Simulation summary

two-atom system of uncharged Ca and Au in free space, lowest electronic state found, head-on collision, by centre-of-mass energy
functional: scalar-relativistic r2SCAN
remark: not checked against measurements
closest-approach distance at 1000 eV: 0.633 angstrom
closest-approach distance at 3000 eV: 0.4472 angstrom

two-atom system of uncharged Sn and La in free space, lowest electronic state found, head-on collision, by centre-of-mass energy
functional: scalar-relativistic ωB97M-V
remark: not checked against measurements
closest-approach distance at 1000 eV: 0.740 angstrom
closest-approach distance at 3000 eV: 0.534 angstrom

an isolated pair of neutral V and I atoms, lowest electronic state found, head-on collision, by centre-of-mass energy
functional: scalar-relativistic r2SCAN
remark: not checked against measurements
closest-approach distance at 300 eV: 0.870 angstrom
closest-approach distance at 1000 eV: 0.615 angstrom
closest-approach distance at 3000 eV: 0.4331 angstrom

two-atom system of uncharged Na and Al in free space, lowest electronic state found, head-on collision, by centre-of-mass energy
functional: scalar-relativistic r2SCAN
remark: not checked against measurements
closest-approach distance at 1000 eV: 0.3446 angstrom
closest-approach distance at 3000 eV: 0.2108 angstrom

two-atom system of uncharged Lu and W in free space, lowest electronic state found, head-on collision, by centre-of-mass energy
functional: scalar-relativistic ωB97M-V
remark: not checked against measurements
closest-approach distance at 300 eV: 0.970 angstrom
closest-approach distance at 1000 eV: 0.749 angstrom
closest-approach distance at 3000 eV: 0.572 angstrom

two-atom system of uncharged Zr and Tc in free space, lowest electronic state found, head-on collision, by centre-of-mass energy
functional: scalar-relativistic MP2
remark: not checked against measurements; far from CCSD(T), as second order isn't enough
closest-approach distance at 30 eV: 1.310 angstrom

two-atom system of uncharged N and Bi in free space, lowest electronic state found, head-on collision, by centre-of-mass energy
functional: scalar-relativistic ωB97M-V
remark: not checked against measurements; lacks spin-orbit coupling, which matters here
closest-approach distance at 1 eV: 1.552 angstrom
closest-approach distance at 3 eV: 1.494 angstrom
closest-approach distance at 10 eV: 1.368 angstrom
closest-approach distance at 30 eV: 1.191 angstrom
closest-approach distance at 100 eV: 0.944 angstrom
closest-approach distance at 300 eV: 0.711 angstrom

two-atom system of uncharged F and Ga in free space, lowest electronic state found, head-on collision, by centre-of-mass energy
functional: scalar-relativistic r2SCAN
remark: not checked against measurements
closest-approach distance at 1000 eV: 0.4079 angstrom
closest-approach distance at 3000 eV: 0.2651 angstrom

an isolated pair of neutral C and Cs atoms, lowest electronic state found, head-on collision, by centre-of-mass energy
functional: scalar-relativistic MP2
remark: not checked against measurements
closest-approach distance at 1 eV: 1.843 angstrom
closest-approach distance at 3 eV: 1.669 angstrom
closest-approach distance at 10 eV: 1.425 angstrom
closest-approach distance at 30 eV: 1.189 angstrom
closest-approach distance at 100 eV: 0.917 angstrom
closest-approach distance at 300 eV: 0.663 angstrom

two-atom system of uncharged Li and Kr in free space, lowest electronic state found, head-on collision, by centre-of-mass energy
functional: scalar-relativistic r2SCAN
remark: not checked against measurements
closest-approach distance at 1000 eV: 0.2914 angstrom
closest-approach distance at 3000 eV: 0.1702 angstrom

two-atom system of uncharged Be and F in free space, lowest electronic state found, head-on collision, by centre-of-mass energy
functional: scalar-relativistic CCSD(T)
remark: not checked against measurements
closest-approach distance at 1000 eV: 0.1894 angstrom
closest-approach distance at 3000 eV: 0.0984 angstrom

two-atom system of uncharged C and Sc in free space, lowest electronic state found, head-on collision, by centre-of-mass energy
functional: scalar-relativistic PBE0
remark: not checked against measurements
closest-approach distance at 1 eV: 1.300 angstrom
closest-approach distance at 3 eV: 1.232 angstrom
closest-approach distance at 10 eV: 1.091 angstrom
closest-approach distance at 30 eV: 0.920 angstrom
closest-approach distance at 100 eV: 0.717 angstrom
closest-approach distance at 300 eV: 0.522 angstrom

two-atom system of uncharged Rh and Tl in free space, lowest electronic state found, head-on collision, by centre-of-mass energy
functional: scalar-relativistic CCSD(T)
remark: not checked against measurements; lacks spin-orbit coupling, which matters here
closest-approach distance at 1 eV: 2.009 angstrom
closest-approach distance at 3 eV: 1.914 angstrom
closest-approach distance at 10 eV: 1.741 angstrom
closest-approach distance at 30 eV: 1.527 angstrom
closest-approach distance at 100 eV: 1.255 angstrom

an isolated pair of neutral S and Cr atoms, lowest electronic state found, head-on collision, by centre-of-mass energy
functional: scalar-relativistic PBE0
remark: not checked against measurements
closest-approach distance at 1000 eV: 0.463 angstrom
closest-approach distance at 3000 eV: 0.3049 angstrom

two-atom system of uncharged Se and Ir in free space, lowest electronic state found, head-on collision, by centre-of-mass energy
functional: scalar-relativistic Hartree-Fock
remark: not checked against measurements; lacks spin-orbit coupling, which matters here
closest-approach distance at 1 eV: 1.877 angstrom
closest-approach distance at 3 eV: 1.794 angstrom
closest-approach distance at 10 eV: 1.625 angstrom
closest-approach distance at 30 eV: 1.414 angstrom
closest-approach distance at 100 eV: 1.160 angstrom

two-atom system of uncharged Kr and Zr in free space, lowest electronic state found, head-on collision, by centre-of-mass energy
functional: scalar-relativistic MP2
remark: not checked against measurements
closest-approach distance at 1000 eV: 0.634 angstrom
closest-approach distance at 3000 eV: 0.4546 angstrom